| crystal | space group | system | theory | electron affinity [eV] | experiment |
|---|---|---|---|---|---|
| Sr2LaSbO6 | No. 14 | (0 0 1)-oriented surface, top layer O, then O and LaSb, from the bulk band edges | HSE06 hybrid DFT | 0.57 | - |
| GaAl(BO3)2 | No. 148 | (10-14)-oriented surface, top layer 2 O, then GaAlB2O2, from the bulk band edges | r2SCAN meta-GGA | 2.56 | - |
| BiScO4 | No. 65 | (1 0 0)-oriented surface, top layer O, then BiScO2, from the bulk band edges | HSE06 hybrid DFT | 6.96 | - |
| Cu2O (red copper oxide) | No. 63 | (1 1 0)-oriented surface, top layer Cu, then O, from the bulk band edges | r2SCAN meta-GGA | 4.96 | Cu2O (cuprite, Pn-3m): electron affinity 3.1 eV (300 K, approximate value) |
| beta-gallium sesquiselenide | No. 9 | (0 1 0)-oriented surface, top layer Se, then GaSe, from the bulk band edges | r2SCAN meta-GGA | 4.02 | - |
| SrMnSeO6 | P312 | (0001) surface, ending in half a plane of Sr over 3 O, from the bulk band edges | r²SCAN+U | 0.97 | - |
| Ba3ScBi3 | No. 14 | (1 0 0)-oriented surface, top layer BaBi, then Ba, from the bulk band edges | r²SCAN+rVV10 | 2.55 | - |
| YMoB4 | No. 55 | (2 1 1)-oriented surface, top layer YMoB4, then YMoB4, from the bulk band edges | HSE06 hybrid DFT | 3.84 | - |
| Ba2LuSbO6 | Fm-3m | (100) surface, ending in LuSbO4 over O, from the bulk band edges | HSE06 hybrid DFT | 1.07 | - |
| MgInGaF6 | No. 149 | (0001)-oriented surface, top layer a half layer of In, then 3 F, from the bulk band edges | HSE06 hybrid DFT | 1.69 | - |
| Sr5As4 | No. 64 | (1 0 0)-oriented surface, top layer As, then 2 Sr, from the bulk band edges | r²SCAN+rVV10 | 3.97 | - |
| Ta2Co2AlSb | No. 122 | (1 0 1)-oriented surface, top layer Co, then TaSb, Co and TaAl, from the bulk band edges | HSE06 hybrid DFT | 3.38 | - |